Task: estimate the r²SCAN+rVV10 result for a Si atom (in SiH; bonded to H, and to 3 Ru of the surface) of reacted SiH4 (split into SiH (on Ru) and 3 × H (on Ru)) on bare Ru(0001) slab (coverage 0.99 per nm²) (remark: other products may be lower).
Answer: interatomic distance between bonded Si and H atoms 1.49 angstrom, distance from adsorbate Si to the bonded surface Ru atom 2.35 angstrom and vertical distance above the highest heavy atom of the adsorbate-free surface 1.8 angstrom

Task: estimate the r²SCAN+rVV10 result for a surface Si atom (bonded to H and 2 Si, and to Co of the adsorbate; 0.3 Å above the adsorbate-free surface's top heavy atom) beside the adsorbed product of the step Si-H* + CoCp2 → Si-Co(C5H5)* + CpH on H-covered Si(100)-p(2×1) with all dimers doubly occupied (one H per dimer Si) (coverage 0.85 per nm²) (remark: the product may have lower forms).
Answer: interatomic distance between bonded Si and H atoms 1.51 angstrom, smallest bond length d(Si–Si) 2.39 angstrom, Si-Si bond length (max) 2.41 angstrom and surface–adsorbate Si–Co bond length 2.32 angstrom

Q: What does r²SCAN+rVV10 give for a surface Si atom (bonded to H, Si and Ge, and to O of the adsorbate; level with the adsorbate-free surface's top heavy atom) beside reacted AlMe2(OiPr) (inserted into a surface Ge-Si bond) on H-terminated Si$_{0.5}$Ge$_{0.5}$(100)-(2×1) (one H per dimer atom) (coverage 0.82 per nm²) (remark: one random arrangement of the alloy; other products may be lower)?
A: The interatomic distance between bonded Si and H atoms is 1.49 angstrom, the d(Si–Si) is 2.35 angstrom, the interatomic distance between bonded Si and Ge atoms is 2.38 angstrom and the surface–adsorbate Si–O bond length is 1.72 angstrom.